Computed values

crystal	space group	case	method	result
BaBi3	No. 12	-	r²SCAN+rVV10	crystal density 8.52 g/cm3; signed distance to the hull of all other phases (positive above) 20 meV/atom; E_coh 3.06 eV per atom; D(E_F) 0.22 per eV per atom
Pt2Au2IrO5	No. 10	-	r2SCAN meta-GGA	E_form -0.48 eV per atom
FeIr	Pm-3m	-	r2SCAN meta-GGA	crystal density 15.41 g/cm3; signed distance to the hull of all other phases (positive above) -56 meV/atom; E_coh 6.09 eV per atom; D(E_F) 0.24 per eV per atom
KFePdF6	No. 139	(211) face	r²SCAN+U	surface energy γ 0.59 J m⁻²
MnNiAs	No. 62	-	r2SCAN meta-GGA	cell volume per atom 13.9 Å3/atom
Ni2IrO5	No. 2	-	r²SCAN+U	cell volume per atom 11.4 Å3/atom
CBi2	No. 123	-	r²SCAN+rVV10	cell volume per atom 26.3 Å3/atom
CdNi3XeO8	R-3m	-	r²SCAN+U	E_form -0.41 eV per atom
Y12Fe5Pb	No. 71	(001) face	DFT-LDA	surface energy γ 1.29 J m⁻²
HoMnB4	No. 55	-	r2SCAN meta-GGA	cell volume per atom 9.6 Å3/atom
Ti6Sn2O	No. 139	-	r2SCAN meta-GGA	E_form -0.88 eV per atom
ZrAsF	P4/nmm	-	r²SCAN+rVV10	cell volume per atom 15.1 Å3/atom